Pb2MgO5 (Cmcm); r²SCAN; EFG V_zz (Pb): -13.4 ×10²¹ V/m²; electric field gradient asymmetry η at the lead nucleus: 0.15; EFG V_zz (Mg): 1.32 ×10²¹ V/m²; electric field gradient asymmetry η at the magnesium nucleus: 0.18; magnitude of C_Q(Mg): 6.35 MHz; frequency of the uppermost Mg NQR line: 1.89 MHz
Ta2Nb5Al (I4/mmm); r²SCAN; EFG V_zz (Ta): 6.01 ×10²¹ V/m²; electric field gradient asymmetry η at the tantalum nucleus: 0.00; magnitude of C_Q(Ta): 460 MHz; frequency of the uppermost Ta NQR line: 98.7 MHz; EFG V_zz (Al): 0.25 ×10²¹ V/m²; electric field gradient asymmetry η at the aluminum nucleus: 0.00
FeSi4As4 (P1); r²SCAN; EFG V_zz (Fe): 2.61 ×10²¹ V/m²; electric field gradient asymmetry η at the iron nucleus: 0.39
K2SrCeSe4 (P2/m); r2SCAN+rVV10; EFG V_zz (Sr): 2.73 ×10²¹ V/m²; electric field gradient asymmetry η at the strontium nucleus: 0.57; magnitude of C_Q(Sr): 20.1 MHz; frequency of the uppermost Sr NQR line: 3.27 MHz; EFG V_zz (Ce): 8.16 ×10²¹ V/m²; electric field gradient asymmetry η at the cerium nucleus: 0.91
SrSc4Au5 (P4/mmm); r²SCAN; EFG V_zz (Sr): -8.43 ×10²¹ V/m²; electric field gradient asymmetry η at the strontium nucleus: 0.00; magnitude of C_Q(Sr): 62.2 MHz; frequency of the uppermost Sr NQR line: 10.4 MHz
ordered Hf0.5Ti0.5Se2 (P2/m); r2SCAN+rVV10; EFG V_zz (Hf): -7.05 ×10²¹ V/m²; electric field gradient asymmetry η at the hafnium nucleus: 0.03; magnitude of C_Q(Hf): 574 MHz; frequency of the uppermost Hf NQR line: 123 MHz; EFG V_zz (Ti): -1.70 ×10²¹ V/m²; electric field gradient asymmetry η at the titanium nucleus: 0.01
Li2SeO4·H2O (P2_1); r²SCAN; EFG V_zz (Se): -1.77 ×10²¹ V/m²; electric field gradient asymmetry η at the selenium nucleus: 0.19
BaPtZn2P (I4mm); r²SCAN; EFG V_zz (Ba): 9.19 ×10²¹ V/m²; electric field gradient asymmetry η at the barium nucleus: 0.00; magnitude of C_Q(Ba): 52.4 MHz; frequency of the uppermost Ba NQR line: 26.2 MHz; EFG V_zz (Zn): 3.17 ×10²¹ V/m²; electric field gradient asymmetry η at the zinc nucleus: 0.84
CsMg4BiSb2 (P4/mmm); r2SCAN+rVV10; EFG V_zz (Cs): -0.31 ×10²¹ V/m²; electric field gradient asymmetry η at the cesium nucleus: 0.00; magnitude of C_Q(Cs): 0.026 MHz; frequency of the uppermost Cs NQR line: 0.006 MHz; EFG V_zz (Mg): -1.78 ×10²¹ V/m²; electric field gradient asymmetry η at the magnesium nucleus: 0.32
PbYInCl6 (P-31c); r2SCAN+rVV10; EFG V_zz (Pb): 5.80 ×10²¹ V/m²; electric field gradient asymmetry η at the lead nucleus: 0.00; EFG V_zz (Y): 0.55 ×10²¹ V/m²; electric field gradient asymmetry η at the yttrium nucleus: 0.00; EFG V_zz (In): 1.00 ×10²¹ V/m²; electric field gradient asymmetry η at the indium nucleus: 0.00
CoRhPd2As2 (P-4m2); r²SCAN; EFG V_zz (Co): -0.87 ×10²¹ V/m²; electric field gradient asymmetry η at the cobalt nucleus: 0.00; magnitude of C_Q(Co): 8.87 MHz; frequency of the uppermost Co NQR line: 1.90 MHz; EFG V_zz (Rh): 1.30 ×10²¹ V/m²; electric field gradient asymmetry η at the rhodium nucleus: 0.00
K8I4BrCl3 (R-3m); r2SCAN+rVV10; EFG V_zz (Br): -2.79 ×10²¹ V/m²; electric field gradient asymmetry η at the bromine nucleus: 0.00; magnitude of C_Q(Br): 20.8 MHz; frequency of the uppermost Br NQR line: 10.4 MHz; EFG V_zz (Cl): -1.08 ×10²¹ V/m²; electric field gradient asymmetry η at the chlorine nucleus: 0.36
BaAg3Au2 (P6/mmm); r²SCAN; EFG V_zz (Ba): 12.3 ×10²¹ V/m²; electric field gradient asymmetry η at the barium nucleus: 0.00; magnitude of C_Q(Ba): 70.2 MHz; frequency of the uppermost Ba NQR line: 35.1 MHz; EFG V_zz (Ag): 12.0 ×10²¹ V/m²; electric field gradient asymmetry η at the silver nucleus: 0.35
Ni2Pt6Ga (C2/m); r²SCAN; EFG V_zz (Ni): 2.41 ×10²¹ V/m²; electric field gradient asymmetry η at the nickel nucleus: 0.78; magnitude of C_Q(Ni): 9.46 MHz; frequency of the uppermost Ni NQR line: 5.18 MHz; EFG V_zz (Ga): -5.26 ×10²¹ V/m²; electric field gradient asymmetry η at the gallium nucleus: 0.58
AgPdO(AsO4) (C2/c); r²SCAN; EFG V_zz (Ag): 7.80 ×10²¹ V/m²; electric field gradient asymmetry η at the silver nucleus: 0.25; EFG V_zz (As): 1.30 ×10²¹ V/m²; electric field gradient asymmetry η at the arsenic nucleus: 0.76; magnitude of C_Q(As): 9.74 MHz; frequency of the uppermost As NQR line: 5.32 MHz
YScS (P3m1); r²SCAN; EFG V_zz (S): 0.36 ×10²¹ V/m²; electric field gradient asymmetry η at the sulfur nucleus: 0.00; magnitude of C_Q(S): 0.604 MHz; frequency of the uppermost S NQR line: 0.302 MHz